First-principles data

monoclinic gallium(III) selenide
functional: HSE06+D3
net spin moment: 0.00 μB per atom

Ag2HfBr6 (space group R-3)
functional: r²SCAN+D4
net spin moment: 0.00 μB per atom